DFT results

Compound  Symmetry  Theory  K_0 [GPa]
Fe-Ni-In compound Fe2Ni2In  R-3m  SevenNet-0 (machine-learned potential)  140